According to PBEsol ΔSCF on r2SCAN+rVV10 geometries, a C atom (bonded to 3 H and C; 2.5 Å above the adsorbate-free surface's top heavy atom) of intact adsorbed AlEt3 on clean (10$\bar{1}$0) surface of AlN (coverage 1.08 per nm²) (remark: its lab check passed, but had no case like this; partly dissociated, with a bond stretched by over 18%; at best metastable, as a reacted form is lower) has a binding energy E$_{b}$ of the carbon 1s level with respect to the vacuum level of the surface without adsorbates (calibrated to one measured line) of 289.77 eV.
According to HSE06 ΔSCF on r2SCAN+rVV10 geometries, a C atom (bonded to 3 H and N; one of 6 alike) of intact adsorbed SiH(NMe2)3 on fluorinated monoclinic HfO2(-111), with 18.3 F per nm² (coverage 0.76 per nm²) (remark: its lab check passed, but had no case like this; the surface is metastable, as it has a lower form; a bond of the surface opens) has a binding energy E$_{b}$ of the carbon 1s level with respect to the vacuum level of the surface without adsorbates (calibrated to one measured line) of 293.17 eV.
At the RPBE ΔSCF on r2SCAN+rVV10 geometries level, a C atom (in C3NiO3; bonded to O and Ni, and to 3 W of the surface; one of 2 alike) of the adsorbed product of the step Ni(CO)4 → Ni(CO)3* + CO* on adsorbate-free W(110) (coverage 0.88 per nm²) (remark: its lab check passed, but had no case like this; the product may have lower forms) shows a BE(C 1s) relative to the Fermi edge with single-line experimental calibration of 284.65 eV.
According to RPBE ΔSCF on r2SCAN+rVV10 geometries, a C atom (bonded to 3 H and Si) of intact adsorbed SiMeCl3 on Ru(0001) surface with a 1/4 ML p(2×2) oxygen adlayer in hcp hollow sites (coverage 0.99 per nm²) (remark: its lab check passed, but had no case like this; at best metastable, as a reacted form is lower) has a BE(C 1s) relative to the Fermi edge with single-line experimental calibration of 284.81 eV.
At the PBEsol ΔSCF on r2SCAN+rVV10 geometries level, a C atom (bonded to H and 2 C, and to Zr of the surface; one of 3 alike) of intact adsorbed MgCp2 on bare m-ZrO$_{2}$($\bar{1}$11) surface (coverage 0.75 per nm²) (remark: its lab check passed, but had no case like this; partly dissociated, with a bond stretched by over 18%) shows a binding energy E$_{b}$ of the carbon 1s level with respect to the vacuum level of the surface without adsorbates (calibrated to one measured line) of 289.06 eV.
According to r2SCAN ΔSCF on r2SCAN+rVV10 geometries, a C atom (bonded to O and Mo; C-O 1.13 Å, C-Mo 2.14 Å) of intact adsorbed Mo(CO)6 on bare (0001) β-Si$_{3}$N$_{4}$ (coverage 0.67 per nm²) (remark: its lab check passed, but had no case like this; the surface is metastable, as it has a lower form; at best metastable, as a reacted form is lower; less sure, as electrons probably drifted into a level that the hole pulls down) has a binding energy E$_{b}$ of the carbon 1s level with respect to the vacuum level of the surface without adsorbates (calibrated to one measured line) of 293.19 eV.
At the PBEsol ΔSCF on r2SCAN+rVV10 geometries level, a C atom (bonded to 3 H and C; 1.1 Å above the adsorbate-free surface's top heavy atom; one of 2 alike) of intact adsorbed SiH2(NEt2)2 on surface of dried amorphous SiO$_{2}$, with exposed Si atoms under strain and 1.4 free OH per square nanometre (coverage 0.69 per nm²) (remark: its lab check passed, but had no case like this; one small patch, and a learned potential made the glass; the surface is metastable, as it has a lower form; at best metastable, as a reacted form is lower) shows a binding energy E$_{b}$ of the carbon 1s level with respect to the vacuum level of the surface without adsorbates (calibrated to one measured line) of 290.65 eV.
According to r2SCAN ΔSCF on r2SCAN+rVV10 geometries, a C atom (in a molecule with no bond to the surface; bonded to 3 C and Pt) of intact adsorbed Pt(MeCp)Me3 on hydroxylated α-Al2O3(0001), with 15.3 bridging OH per nm² (coverage 0.73 per nm²) (remark: its lab check passed, but had no case like this) has a binding energy E$_{b}$ of the carbon 1s level with respect to the vacuum level of the surface without adsorbates (calibrated to one measured line) of 289.70 eV.
According to r2SCAN ΔSCF on r2SCAN+rVV10 geometries, a C atom (bonded to H and 2 C; one of 2 alike) of intact adsorbed MgCp2 on clean Ge(100)-p(2×2) with buckled dimers (coverage 0.78 per nm²) (remark: its lab check passed, but had no case like this; partly dissociated, with a bond stretched by over 18%; less sure, as electrons probably drifted into a level that the hole pulls down) has a binding energy E$_{b}$ of the carbon 1s level with respect to the vacuum level of the surface without adsorbates (calibrated to one measured line) of 288.90 eV.
According to RPBE ΔSCF on r2SCAN+rVV10 geometries, a C atom (bonded to 3 H and Al) of intact adsorbed AlMeCl2 on adsorbate-free Cu(111) (coverage 1.14 per nm²) (remark: its lab check passed, but had no case like this) has a BE(C 1s) relative to the Fermi edge with single-line experimental calibration of 283.12 eV.
At the HSE06 ΔSCF on r2SCAN+rVV10 geometries level, a C atom (in C5H7O2; bonded to 3 H and C; one of 2 alike) of reacted acetylacetone (enol) (split into C5H7O2 (on Sn) and H (on O)) on bare (110) surface of rutile SnO$_{2}$ (coverage 0.78 per nm²) (remark: its lab check passed, but had no case like this; other products may be lower) shows a binding energy E$_{b}$ of the carbon 1s level with respect to the vacuum level of the surface without adsorbates (calibrated to one measured line) of 290.97 eV.
According to PBEsol ΔSCF on r2SCAN+rVV10 geometries, a C atom (bonded to 2 H, N and C; one of 2 alike) of intact adsorbed HNEt2 on adsorbate-free Rh(111) (coverage 1.01 per nm²) (remark: its lab check passed, but had no case like this) has a BE(C 1s) relative to the Fermi edge with single-line experimental calibration of 285.45 eV.
At the r2SCAN ΔSCF on r2SCAN+rVV10 geometries level, a C atom (bonded to 3 H and N; one of 2 alike) of intact adsorbed SiH3(NMe2) on adsorbate-free Mo(110) (coverage 0.89 per nm²) (remark: its lab check passed, but had no case like this; at best metastable, as a reacted form is lower) shows a BE(C 1s) relative to the Fermi edge with single-line experimental calibration of 285.51 eV.
At the RPBE ΔSCF on r2SCAN+rVV10 geometries level, a C atom (in CH3; bonded to 3 H, and to Pt of the surface) of the adsorbed product of the step SiMe3* → SiMe2* + Me* (earlier: SiMe3(NMe2) dissociates at its bond to NMe2) on adsorbate-free Pt(111) (coverage 0.94 per nm²) (remark: its lab check passed, but had no case like this; the program warned about the relaxation's electronic state; the product may have lower forms) shows a BE(C 1s) relative to the Fermi edge with single-line experimental calibration of 283.20 eV.
According to HSE06 ΔSCF on r2SCAN+rVV10 geometries, a C atom (in C4H10GaO; bonded to 3 H and C; one of 2 alike) of the adsorbed product of the step O-GaEt2* + N2O → O-GaEt(OEt)* + N2 (earlier: GaEt3 binds at O-H and loses Et as C2H6) on hydroxyl-terminated beta-Ga$_{2}$O$_{3}$ (010) surface carrying 5.8 OH/nm² at terminal sites and 5.8 OH/nm² at bridging sites (coverage 0.73 per nm²) (remark: its lab check passed, but had no case like this; the product may have lower forms) has a binding energy E$_{b}$ of the carbon 1s level with respect to the vacuum level of the surface without adsorbates (calibrated to one measured line) of 290.12 eV.
According to r2SCAN ΔSCF on r2SCAN+rVV10 geometries, a C atom (in C8H13Pt; bonded to H, 2 C and Pt; one of 4 alike) of the adsorbed product of the step Pt(MeCp)Me3 → Pt(MeCp)Me2* + Me* on adsorbate-free Al(111) (coverage 0.91 per nm²) (remark: its lab check passed, but had no case like this; the product may have lower forms) has a BE(C 1s) relative to the Fermi edge with single-line experimental calibration of 284.45 eV.